Calculated properties

InScY2N4 (#65) by r2SCAN -> mean electron effective mass 0.31 electron masses
In2Al2BaO7 (#176), at a pressure of 4.5 GPa by TASK -> mean electron effective mass 0.45 electron masses
C4H7BrINTe2 (Cc), at 9 GPa by HSE06 -> mean electron effective mass 1.28 electron masses
C9H9ClN2O2 (P-1), +2.4% biaxial strain in the (001) plane by rVV10 -> mean electron effective mass 2.67 electron masses
Al2InTlPo4 (#124) by r2SCAN (remark: doubtful: the gap is so narrow that the bands may be inverted) -> mean electron effective mass 0.32 electron masses
Y2O2Te (#139), +2% biaxial strain in (110), no Poisson relaxation by vdW-DF-cx (remark: doubtful) -> mean electron effective mass 1.80 electron masses
C9H5N (#2), at a pressure of 1 GPa by rVV10 (remark: doubtful) -> mean electron effective mass 2.36 electron masses
AgLi3Sr4Te4F4 (#121), uniaxial [110] strain of -3% by TASK -> mean electron effective mass 0.42 electron masses
BaGe2Te3 (#164) by PBEsol -> mean electron effective mass 0.21 electron masses
zinc-blende AlP (#216) by PBEsol -> mean electron effective mass 0.32 electron masses
monoclinic In2Ge2O7, +3% [001]/[010] shear strain by r2SCAN-L -> mean electron effective mass 0.25 electron masses
Sb2OS2 (#12) by HSE06+D3 -> mean electron effective mass 0.41 electron masses